At the r2SCAN on r2SCAN+rVV10 geometries level, the reaction Al-O + H2O → Al-OH + H-O of one molecule with one Al-O bond in amorphous phase of Al₃O₃N (one typical 1.79 Å Al–O bond, bonded neighbours: 2 O and 2 N for the target Al, 3 Al for the outgoing O, whose back-bonds lie at 89° and 131° to the bond) (remark: barely checked against measurements; a learned potential made the glass; probably about 0.2 eV too low, to judge by coupled cluster on molecules; the search is unsure in glasses with a metal; the attacked bond doesn't fully break) shows a transition-state energy (relative to the free gas and the empty glass) of 1.98 eV.

According to transition-state theory on optB88-vdW//r2SCAN+rVV10, MoF6 adsorbed on a full inhibitor layer of bis(dimethylamino)dimethylsilane (bound by SiMe2(NMe2)2 → SiC4H12N* + C2H6N*; 1.1 per nm²), less one molecule per cell, on bare TiN(100) (1.78 nm² cell) (remark: not checked against measurements; with estimated vibrations) has a Arrhenius activation energy of molecular desorption (400 °C) of 4.83 eV, a log10 of the rate constant of molecular desorption in s⁻¹ (250 °C) of -28.8, a log10 of the rate constant of molecular desorption in s⁻¹ (400 °C) of -18.4 and a log10 of the rate constant of molecular desorption in s⁻¹ (550 °C) of -11.8.